First-principles data

r2SCAN meta-GGA gives Hg substituting for Hf (Hg<sub>Hf</sub>) in m-hafnia (N↑ − N↓ equivalent to 0 μB at q = 0 and 1 μB at q = -1) a generalised configuration coordinate offset ΔQ between the 0 and -1 charge states of 6.06 amu^½ Å and a largest atom displacement on changing charge state, 0/-1 of 0.87 Å.

r2SCAN meta-GGA predicts that a vacancy of Si next to a vacancy of Si in diamond cubic Si in Fd-3m (net spin 1 μB at charge +1 and 0 μB at charge 0) (remark: may be a broken-symmetry spin state) has a generalised configuration coordinate offset ΔQ between the +1 and 0 charge states of 1.32 amu^½ Å and a largest atom displacement on changing charge state, +1/0 of 0.08 Å.